DFT results

1. ScTi3B6C (space group R3m): DFT (r2SCAN) density 4.35 g/cm³, energy above the lowest-energy combination of other phases 2 meV atom⁻¹, cohesive energy 6.74 eV per atom, density of states at the Fermi level 0.18 per eV per atom
2. La$_{4}$Ni$_{5}$Cu$_{2}$ (space group P2/m): DFT (r2SCAN) density 7.47 g/cm³, energy above the lowest-energy combination of other phases 39 meV atom⁻¹, cohesive energy 4.47 eV per atom, density of states at the Fermi level 0.47 per eV per atom
3. B6C (space group C2/m): DFT (r2SCAN) density 2.36 g/cm³, energy above the lowest-energy combination of other phases 52 meV atom⁻¹, cohesive energy 6.44 eV per atom, density of states at the Fermi level 0.05 per eV per atom
4. CaAl4As4 (space group P-3m1): DFT (r2SCAN) density 3.57 g/cm³, energy above the lowest-energy combination of other phases 54 meV atom⁻¹, cohesive energy 3.80 eV per atom
5. SrCa$_{2}$Co$_{3}$N$_{3}$ (space group Pmmm): DFT (r2SCAN) density 4.58 g/cm³, energy above the lowest-energy combination of other phases 5 meV atom⁻¹, cohesive energy 4.50 eV per atom
6. BiCuOSe (space group P4/nmm): r2SCAN+rVV10 density 8.95 g/cm³, energy above the lowest-energy combination of other phases -11 meV atom⁻¹, cohesive energy 3.82 eV per atom [experiment: density = 8.9 g/cm³ (298 K, theoretical density from cell)]
7. SrAg$_{4}$Bi$_{2}$ (space group R$\bar{3}$m): optB86b-vdW density 9.20 g/cm³, energy above the lowest-energy combination of other phases 68 meV atom⁻¹, density of states at the Fermi level 0.18 per eV per atom
8. MoTc$_{3}$Rh$_{2}$Si$_{6}$ (space group P3): DFT (r2SCAN) density 7.85 g/cm³, energy above the lowest-energy combination of other phases 67 meV atom⁻¹, cohesive energy 5.82 eV per atom, density of states at the Fermi level 0.50 per eV per atom
9. Sc$_{3}$Rh$_{4}$Al (space group R$\bar{3}$m): DFT (r2SCAN) density 7.60 g/cm³, energy above the lowest-energy combination of other phases 21 meV atom⁻¹, cohesive energy 5.78 eV per atom, density of states at the Fermi level 0.18 per eV per atom
10. Nb2SiTe4 (space group P-1): r2SCAN+rVV10 density 6.65 g/cm³, energy above the lowest-energy combination of other phases -29 meV atom⁻¹, cohesive energy 4.62 eV per atom
11. Rb$_{3}$CuSiTe$_{4}$ (space group P2$_{1}$2$_{1}$2$_{1}$): DFT (r2SCAN) density 4.32 g/cm³, energy above the lowest-energy combination of other phases 36 meV atom⁻¹, cohesive energy 2.97 eV per atom
12. NaLa$_{6}$Pb (space group P4/mmm): DFT (PBEsol) density 6.80 g/cm³, energy above the lowest-energy combination of other phases 132 meV atom⁻¹, density of states at the Fermi level 1.58 per eV per atom
13. rubidium tantalum sulfide RbTaS₂ (space group #194): r2SCAN+rVV10 density 6.67 g/cm³, energy above the lowest-energy combination of other phases 72 meV atom⁻¹, cohesive energy 5.14 eV per atom
14. SrNi$_{7}$Al$_{6}$O$_{18}$ (space group P$\bar{1}$): r2SCAN+U density 5.16 g/cm³, energy above the lowest-energy combination of other phases 57 meV atom⁻¹
15. Tl$_{2}$In$_{2}$Ga$_{2}$Te$_{9}$ (space group P$\bar{4}$): DFT (r2SCAN) density 6.27 g/cm³, energy above the lowest-energy combination of other phases 32 meV atom⁻¹, cohesive energy 2.70 eV per atom
16. BaPbLa$_{2}$Ga$_{2}$O$_{8}$ (space group P2/m): DFT (r2SCAN) density 7.55 g/cm³, energy above the lowest-energy combination of other phases 114 meV atom⁻¹, cohesive energy 5.56 eV per atom
17. Al$_{8}$Hf$_{3}$N$_{12}$ (space group P31m): DFT (r2SCAN) density 5.78 g/cm³, cohesive energy 6.15 eV per atom
18. TlPb$_{3}$Cu$_{2}$GaSiO$_{8}$ (space group P$\bar{1}$): r2SCAN+U density 7.02 g/cm³, energy above the lowest-energy combination of other phases 60 meV atom⁻¹
19. TaIrSi (space group F$\bar{4}$3m): r2SCAN+rVV10 density 12.95 g/cm³, energy above the lowest-energy combination of other phases 78 meV atom⁻¹, cohesive energy 7.72 eV per atom
20. AlMo(BO3)2 (space group R-3): r2SCAN+U density 4.44 g/cm³, energy above the lowest-energy combination of other phases -6 meV atom⁻¹
21. LiGaTi$_{2}$O$_{6}$ (space group C2/m): DFT (PBEsol) density 4.14 g/cm³, energy above the lowest-energy combination of other phases 82 meV atom⁻¹
22. LiBa$_{2}$GaP$_{2}$H$_{2}$ (space group P$\bar{4}$m2): DFT (r2SCAN) density 4.25 g/cm³, energy above the lowest-energy combination of other phases -6 meV atom⁻¹, cohesive energy 3.35 eV per atom
23. BaHfF6 (space group R-3): DFT (r2SCAN) density 6.02 g/cm³, energy above the lowest-energy combination of other phases 29 meV atom⁻¹, cohesive energy 5.87 eV per atom
24. Sc2B2N (space group R-3m): DFT (PBEsol) density 4.03 g/cm³, energy above the lowest-energy combination of other phases 32 meV atom⁻¹, density of states at the Fermi level 0.26 per eV per atom
25. CaRh3Ga2 (space group P6/mmm): DFT (r2SCAN) density 7.91 g/cm³, energy above the lowest-energy combination of other phases 3 meV atom⁻¹, cohesive energy 4.71 eV per atom, density of states at the Fermi level 0.50 per eV per atom
26. LiBiTe$_{2}$ (space group R$\bar{3}$m): r2SCAN+rVV10 density 6.68 g/cm³, energy above the lowest-energy combination of other phases 6 meV atom⁻¹, cohesive energy 2.90 eV per atom
27. Al$_{2}$CrMoO$_{6}$ (space group P$\bar{3}$m1): r2SCAN+U density 4.94 g/cm³, energy above the lowest-energy combination of other phases 27 meV atom⁻¹
28. NaTaVCo2Sb3 (space group P3m1): DFT (r2SCAN) density 7.58 g/cm³, cohesive energy 4.13 eV per atom
29. SrAg$_{2}$SiSe$_{4}$ (space group I$\bar{4}$2m): revTPSS density 5.44 g/cm³
30. K$_{2}$SnSi$_{3}$O$_{9}$·H$_{2}$O (space group P2$_{1}$2$_{1}$2$_{1}$): DFT (r2SCAN) density 3.10 g/cm³, energy above the lowest-energy combination of other phases -6 meV atom⁻¹, cohesive energy 5.31 eV per atom
31. Na$_{3}$Se$_{4}$ (space group P1): r2SCAN+rVV10 density 3.61 g/cm³, energy above the lowest-energy combination of other phases 29 meV atom⁻¹, cohesive energy 2.86 eV per atom
32. CH$_{2}$B$_{3}$N$_{3}$ (space group Pmm2): r2SCAN+rVV10 density 2.00 g/cm³, cohesive energy 6.07 eV per atom